| Formula | Space group | Case | Functional | Electron affinity (EA) [eV] | measured |
|---|---|---|---|---|---|
| Al2NP | R3m | (11-20) surface, 6.9 Å film | HSE | 3.5 | - |
| orthorhombic GeSc2SeTe3 | Imm2, no. 44 | (100) surface, 8.6 Å thick layer | r²SCAN | 4.1 | - |
| LiGaTe2 | - | (11-20) film, about 11 Å thick (on the ordered crystal's own axes) | vdW-DF-C09 | 4.4 | - |
| SrCeO3 | P3m1 | (11-20) surface, 3.8 Å film | HSE | 1.5 | - |
| Na2CdCl4 | Pbam | (010) surface, 17.7 Å film | HSE06@PBE | 2.9 | - |
| SiO2 | Cc | (010) surface, 12.8 Å film | WC | 4.5 | SiO2 (amorphous): electron affinity 0.9 eV (298 K) |
| GeSiN2O | Cc | (010) surface, 5.6 Å film | HSE06@PBE | 3.8 | - |
| monoclinic lithium aluminum gallium oxide Li3Al2GaO6 | C2/m, no. 12 | (010) surface, 4.3 Å thick layer | HSE06@PBE | 2.7 | - |